{"compound": "rhombohedral AgBiSe₂", "space_group": "R3̄m", "method": "strained cells' stresses (r²SCAN)", "longitudinal modulus C_L as entered in AMSET [GPa]": 88}
{"compound": "MgGa₂O₄ (magnesium gallium oxide)", "space_group": "P2₁3", "method": "r²SCAN", "K_0 [GPa]": 187, "experiment": "MgGa2O4 (spinel, Fd-3m): bulk modulus 192 GPa (derived from measured elastic constants)"}
{"compound": "TiV₂O₆ (titanium vanadium oxide)", "space_group": "Amm2", "method": "r²SCAN+U", "remark": "the magnetic order is undecided", "largest site-resolved magnetic moment [Bohr magnetons]": 0.82, "saturation magnetization [T]": 0.00, "lowest energy among non-FM spin configurations, referenced to FM [meV per magnetic atom]": -1}
{"compound": "intermetallic Ca₄TlPb₃", "space_group": "P4/mmm", "method": "r²SCAN, for the best-conducting or the mean polarisation", "remark": "above a zero of ε1 at 2.89 eV that is too damped to count", "E_pl of the lowest plasmon mode (best-conducting or average polarization) [eV]": 11.52}
{"compound": "Mn₃GeO₈", "space_group": "Cmmm", "method": "r²SCAN, from the elastic constants", "polycrystalline longitudinal sound velocity [km/s]": 8.86, "polycrystalline shear wave velocity v_s [km/s]": 4.90, "Θ_D (elastic) [K]": 759}
{"compound": "Ga5As5H5IBr4", "space_group": "Cm", "method": "r²SCAN+rVV10 with independent particles and HSE06's gap, at long wavelengths", "Δn(ω→0) in the IPA": 0.250, "static refractive index in the independent-particle approximation": 2.39}
{"compound": "VCoAs (vanadium cobalt arsenide)", "space_group": "F4̄3m", "method": "OFR2", "density ρ [g/cm^3]": 7.47, "Fermi-level density of states [per eV per atom]": 0.84}
{"compound": "γ-BiB₃O₆", "method": "r²SCAN", "formation enthalpy [eV/atom]": -2.28}